| crystal | symmetry | system | functional | remark | result |
|---|---|---|---|---|---|
| hexagonal GaN | - | H in an interstitial position neighboring substitutional O on the N site, overall spin moment 1 μB when the defect charge is +1, 0 μB when it is 0, metastable arrangement when it is +1 | DD-r2SCAN | one charge is never the lowest (negative U); the pair isn't bound at some charges; such barriers missed their lab check, and real ones can be far lower | classical electron-capture energy barrier from the crossing of the configuration-coordinate curves, initial charge +1 0.21 eV; Marcus barrier for electron capture in charge state +1 0.32 eV; nonradiative hole capture barrier in the Marcus approximation, charge state 0 before capture 0.01 eV |
| O monovacancy close to the am-SiO₂/beta-Ga₂O₃(-201) heterointerface | - | 2.9 Å into the β-Ga2O3 from interface 1, total charge 0, reaction: the O vacancy + H2 → 2 H on its cations | HSE06 + transition-state theory with a kT/h prefactor | one path at one site in one model; not checked against measurements | lg(k_f/s⁻¹), ZPE-corrected, at 125 °C 7.6; lg(k_f/s⁻¹), ZPE-corrected, at 400 °C 10.0; log10 of the ZPE-corrected reverse rate constant in s⁻¹ at 125 °C -5.4; log10 of the ZPE-corrected reverse rate constant in s⁻¹ at 400 °C 2.3 |
| rutile SnO₂ | - | substitutional Co on the Sn site, overall spin moment 3 μB when the defect charge is 0, 4 μB when it is -1, metastable arrangement when it is 0 | DD-r2SCAN | such barriers missed their lab check, and real ones can be far lower | classical electron-capture energy barrier from the crossing of the configuration-coordinate curves, initial charge 0 0.84 eV; Marcus barrier for electron capture in charge state 0 1.51 eV; nonradiative hole capture barrier in the Marcus approximation, charge state -1 before capture 0.01 eV |
| amorphous ternary oxide containing indium and zinc in a mole ratio of 2 to 1 | - | Zn atom (bonded to 5 O; 3.82 Å from the defect) at an O vacancy holding one H (charge +1; as H on metal; the missing O was bonded to 3 In and 1 Zn; nearest metals In at 2.3 Å, In at 2.4 Å, In at 2.4 Å, Zn at 2.7 Å and In at 2.9 Å) | r²SCAN | such values missed their lab check; a learned potential made the glass; the structure isn't a minimum in HSE06; includes a lasting rearrangement of the glass | QCC C_Q for Zn-67 12.3 MHz; quadrupole asymmetry parameter η 0.82 |
| m-HfO₂ | - | substitutional Ti on the Hf site neighboring substitutional Ca on the Hf site, charge -1, spin 1/2, about C1 symmetry, nucleus: Ti with 6 O at 1.84 to 2.16 Å, part of the defect, 2.78 Å from the atom with the most spin | DD-PBE0 on HSE06 geometries | this charge is never the stable one | local spin population from Voronoi analysis -0.023 electrons |
| diffusion of the interstitial H along the coincidence interface of Al3Sc(111) with Ti(0001) | - | commensurate 1:4 supercell, rotated 0°, with Ti strained -1.6%/-1.6% | PBEsol | the same calculation in r2SCAN missed its lab check; an idealized interface | segregation energy relative to the same defect in bulk Al₃Sc (negative = favourable) -1.34 eV |
| a bilayer of PtSSe (S-Pt-Se from the bottom) on SnS2 in AbC BcA stacking | - | sites lettered from the bottom, anions in capitals, strained to a common lattice | rev-vdW-DF2 | not checked against measurements | VBM energy with the top-side vacuum level set to zero -5.589 eV; CBM energy referenced to the top-surface vacuum level -4.768 eV |
| tetragonal HfSiO₄ | I4₁/amd | substitutional Fe on the Hf site, charge -1, spin 5/2, about D2d symmetry, nucleus: Fe with 8 O at 2.07 to 2.32 Å, part of the defect and with the most spin | PBEsol on HSE06 geometries | transition-metal guests' couplings missed their lab check; the orbital term is left out, and may be large | isotropic ⁵⁷Fe hyperfine coupling constant A_iso -17.8 MHz; axial component T of the ⁵⁷Fe hyperfine tensor (A∥ = a_iso + 2T) -0.20 MHz |